Within DFT (PBEsol), InAl4P3Sb2 (R3m) is found to have a compression modulus of 66 GPa.

Ti2CrSi2 (P4/mbm) was studied in SevenNet-0 (machine-learned potential), where its compression modulus equals 168 GPa.

Ga4PSb3 (P-43m) was studied in DFT (PBEsol), where its compression modulus equals 58 GPa.

Nb4CuGaC2 (P-6m2) was studied in DFT (PBEsol), where its compression modulus equals 195 GPa.

Within r2SCAN meta-GGA, FrCs3H4O4 (P1) is found to have a compression modulus of 21 GPa.

CuAsF5 (C2/c) was studied in rVV10 (remark: not the ground state), where its compression modulus equals 28 GPa.

SrGa2S4 (I422) was studied in PET-OMat-S (machine-learned potential), where its compression modulus equals 35 GPa.

Within DFT (PBEsol), Ag2In2GeO6 (C2/m) is found to have a compression modulus of 92 GPa.